DFT results

We ran PET-OMat-S (machine-learned potential) on SnPbSSe (space group R3m) and found that its lowest optical phonon frequency at Γ (imaginary shown as negative) is 20.73 1/cm.
When substitutional phosphorus on the nitrogen site (site 2 of 6) in AlGaN2 (space group Cm) (1/12 substitution) is calculated with PBEsol, the a-axis length is 16.69 Å, the lattice parameter b is 3.198 Å, the unit-cell parameter c is 5.189 Å, the average of the 4 shortest interatomic distances from the doping site is 2.189 Å and the relative change in volume per atom is 5.755 %.
When substitutional indium on the cadmium site in SnCdF6 (space group R-3) (1/4 substitution) is calculated with PBEsol (remark: doubtful), the total magnetic moment per cell is 0.010 Bohr magnetons and the largest local spin magnetic moment μ_spin is 0.002 Bohr magnetons.
When Pt2GeSi (space group P21/m) is calculated with PET-OMat-S (machine-learned potential) (remark: without LO-TO splitting), the highest optical phonon frequency at Γ is 375 1/cm.
We ran PBEsol on the (11-20) surface of GaScN2 (space group R3m) (8.3 Å film) and found that its E_vac − E_VBM is 4.28 eV.
When the (11-20) surface of PbSiGe2 (space group P3m1) (thickness t = 8.3 Å) is calculated with PBEsol, the surface energy γ is 0.68 J m-2.
When the (010) surface of Al2GaP2As (space group Imm2) (thickness t = 7.8 Å) is calculated with HSE06@PBE, the computed direct gap E_g,dir is 2.455 eV.
When the (100) surface of Sc4InN5 (space group C2/m) (13.8 Å film) is calculated with PBE, the workfunction is 3.08 eV.
We ran PBEsol on substitutional scandium on the titanium site in MgB2TiO6 (space group R-3) (1/4 substitution) and found that its a-axis length is 4.676 Å, its unit-cell parameter c is 14.67 Å, its average of the 6 shortest interatomic distances from the doping site is 2.091 Å and its relative change in volume per atom is 1.910 %.
When substitutional sulfur on the chlorine site in beta-anhydrous magnesium chloride (space group P-3m1) (1-in-36 doping, with +1% equibiaxial strain parallel to (0001)) is calculated with r2SCAN+D3(BJ), the total magnetic moment per cell is 1 Bohr magnetons and the largest local spin magnetic moment μ_spin is 0.576 Bohr magnetons.
We ran r2SCAN on Ga2Al2As3P (space group Fmm2) and found that its B_0 is 78 GPa.
When a neutral oxygen vacancy (site 3 of 6) in ZrHf3O8 (space group Amm2) (supercell size: 24 atoms) is calculated with PBEsol, the mean outward displacement of first-shell atoms from the defect site is -0.066 Å and the max. displacement of host atoms is 0.083 Å.
When the (010) surface of NiPdSi2 (space group Pmn21) (thickness t = 10.7 Å) is calculated with LDA, the average nearest-neighbor distance ⟨d_NN⟩ is 2.311 Å, the film thickness measured between the outermost atomic centers is 9.457 Å and the shortest nearest-neighbor distance is 2.232 Å.
When the (001) surface of TaW2 (space group Fmmm) (6.8 Å film) is calculated with PBE, the workfunction is 4.96 eV.
We ran PBE on a neutral selenium antisite on the cadmium site in sphalerite-type cadmium(II) selenide (supercell size: 32 atoms) and found that its mean outward displacement of first-shell atoms from the defect site is 0.051 Å and its max. displacement of host atoms is 0.137 Å.
We ran PET-OMat-S (machine-learned potential) on a neutral In vacancy (site 2 of 3) in In3Al2P3As2 (space group Cm) (30-atom cell, from the pure elements) and found that its E_f is 2.63 eV.
When a 2D sheet of GaInAl2Se4 is calculated with PBEsol (remark: doubtful), the E_vac − E_VBM is 5.94 eV.
We ran PBEsol+D3(BJ) on a 2D sheet of GaIn3Se4 (space group Cm) (1-layer) (remark: doubtful) and found that its EA is 4.49 eV.
We ran r2SCAN+rVV10 on a 2D sheet of Mn2SbPSe6 (space group R3) (1-layer) (remark: doubtful) and found that its workfunction is 4.94 eV.
When a neutral B interstitial in KIr4O8 (space group I4/m) (26-atom cell, from the pure elements) is calculated with PW91 (remark: doubtful: it includes the strain energy of another functional's geometry), the E_f is 0.03 eV.
We ran PBE on the (11-20) surface of Ga4CaBaP4 (space group P-3m1) (thickness t = 3.9 Å) and found that its surface energy γ is 0.49 J m-2.
We ran optB88-vdW on a neutral rhenium vacancy in ReMoS3Se (space group P3m1) (supercell size: 24 atoms) and found that its density of electronic states g(E) within roughly 0.4 eV on either side of the Fermi level is 0.314 states/eV per atom.
We ran PBE on the (010) surface of TiIrSi2 (space group P21/m) (8.0 Å film) and found that its workfunction is 4.77 eV.
We ran PET-OMat-S (machine-learned potential) on the (11-20) surface of GaAlNAs (space group R3m) (5.3 Å film) and found that its surface energy γ is 0.39 J m-2.